Simulation summary

Compound & Symmetry & System & Functional & Remark & Result \\
\hline
BaH$_2$O$_7$Cl$_2$ & C2/c, #15 & P on the O site (site 4 of 4), 1-in-14 replacement & r2SCAN0 & - & theoretical max. energy gap near E$_F$ 3.184 eV; theoretical highest occupied to lowest unoccupied eigenvalue gap 3.184 eV; total spin magnetic moment of the cell 1 μB; largest atomic spin magnetic moment 0.387 μB \\
La$_4$Pd$_2$Ag$_5$ intermetallic & P2/m, #10 & (100) surface plane, slab thickness = 7.4 Å & r2SCAN & - & specific surface energy 1.1 J/m^2 \\
Ag$_4$Sn$_3$Se$_8$ (silver tin selenide) & R$\bar{3}$m, #166 & neutral Sn vacancy defect, vs. pure elements, 30 atoms/cell & BEEF-vdW & doubtful: it includes the strain energy of another functional's geometry & defect formation energy 1.8 eV \\
corundum-type In2O3 & R-3c & Au substituting for In, 1 in 12 & SCAN & doubtful: it includes the strain energy of another functional's geometry & substitution energy E$_{sub}$ 5.5 eV \\
Hf$_2$Pt$_2$AlSb (hafnium platinum aluminum antimonide) & Fdd2, #43 & neutral Hf vacancy defect, 24-site supercell & r2SCANh & doubtful: the moment doesn't fit the electron count, so bands are partly filled on this k-mesh & theoretical max. energy gap near E$_F$ 0.816 eV; theoretical highest occupied to lowest unoccupied eigenvalue gap 0.000 eV; total spin magnetic moment of the cell 1.002 μB; largest atomic spin magnetic moment 0.105 μB \\
ZnHfN$_2$ (zinc hafnium nitride) & R$\bar{3}$m, #166 & - & PET-OMAD-S (machine-learned potential) & without LO-TO splitting & highest phonon wavenumber at q = 0 (without LO–TO splitting) 817 cm^-1 \\
SrFe2Se4 & I4/m & - & SevenNet-0 (machine-learned potential) & - & V/N 24 Å^3/atom \\
La$_2$ZnSi (lanthanum zinc silicide) & P2$_1$/m, #11 & neutral Zn on the La site (next to 4 Si and 3 Zn), vs. pure elements, 32 atoms/cell & HSE06 & doubtful: it includes the strain energy of another functional's geometry & defect formation energy 2.0 eV \\